First-principles data

AlScYIn (#216) / DFT-r2SCAN / electronic density of states near the Fermi level (within about 0.2 eV): 0.452 states/eV per atom / mean Fermi speed: 3.552 10⁵ m/s / direction-averaged Drude plasma frequency: 3.443 eV / direction-averaged ρλ: 22.42 10⁻¹⁶ Ω m²
W2VTa (#10), on the lattice of TaNbW2 / r²SCAN+SOC / electronic density of states near the Fermi level (within about 0.2 eV): 1.002 states/eV per atom / mean Fermi speed: 3.896 10⁵ m/s
IrRu3 (#25) / HISS / electronic density of states near the Fermi level (within about 0.2 eV): 0.666 states/eV per atom / mean Fermi speed: 6.807 10⁵ m/s
CuPt2W (#123) / DFT (LDA) / electronic density of states near the Fermi level (within about 0.2 eV): 0.448 states/eV per atom / mean Fermi speed: 5.624 10⁵ m/s
Mo2W (#2) / DFT-PBEsol / electronic density of states near the Fermi level (within about 0.2 eV): 0.575 states/eV per atom
CuNiCo (#44) / GAM / electronic density of states near the Fermi level (within about 0.2 eV): 1.198 states/eV per atom / mean Fermi speed: 2.295 10⁵ m/s / spin polarization near EF: -76.49 % / largest atomic spin magnetic moment: 1.879 Bohr magnetons
ordered W0.5Mo0.5Rh (#65) / DFT-PBEsol / electronic density of states near the Fermi level (within about 0.2 eV): 0.545 states/eV per atom / arithmetic mean of the Voigt and Reuss shear moduli: 168.0 GPa / Young's modulus (Voigt–Reuss–Hill average): 427.0 GPa / direction-averaged Drude plasma frequency: 7.216 eV / direction-averaged ρλ: 7.416 10⁻¹⁶ Ω m² / ν (Hill average): 0.270
MoRu3Al2 (P4/mmm), on the lattice of MoRu3Si2 / DFT-HSE06 / electronic density of states near the Fermi level (within about 0.2 eV): 0.438 states/eV per atom
PdCa2 (#139) / SCAN (remark: doubtful) / electronic density of states near the Fermi level (within about 0.2 eV): 0.556 states/eV per atom
WRu2Cu (Fm-3m) / DFT-HSE06 / electronic density of states near the Fermi level (within about 0.2 eV): 0.751 states/eV per atom / mean Fermi speed: 3.964 10⁵ m/s
CdSn3 (I4/mmm) / DFT-PBEsol (remark: doubtful) / electronic density of states near the Fermi level (within about 0.2 eV): 0.537 states/eV per atom / mean Fermi speed: 10.28 10⁵ m/s
Au4Ti (#87), +1.5% uniaxial strain along [100], other dimensions held / DFT-HSE06 / electronic density of states near the Fermi level (within about 0.2 eV): 0.330 states/eV per atom / energy relative to the unstrained structure: 2.194 meV per atom / stress along the uniaxial loading direction (positive for tension): 2.817 GPa
ScCaB4 (#191) / HSEsol+SOC / electronic density of states near the Fermi level (within about 0.2 eV): 0.142 states/eV per atom
ordered Cd0.75Hg0.25O (#221) / DFT-PBEsol / electronic density of states near the Fermi level (within about 0.2 eV): 0.119 states/eV per atom
hcp Ru (P63/mmc) / DFT-r2SCAN / electronic density of states near the Fermi level (within about 0.2 eV): 0.774 states/eV per atom / mean Fermi speed: 6.762 10⁵ m/s
PtFeSrP2 (#119) / DFT-HSE06 / electronic density of states near the Fermi level (within about 0.2 eV): 0.348 states/eV per atom / arithmetic mean of the Voigt and Reuss shear moduli: 57.25 GPa / Young's modulus (Voigt–Reuss–Hill average): 143.9 GPa / second-order elastic constant C11: 230.2 GPa / second-order elastic constant C12: 78.03 GPa / second-order elastic constant C13: 56.90 GPa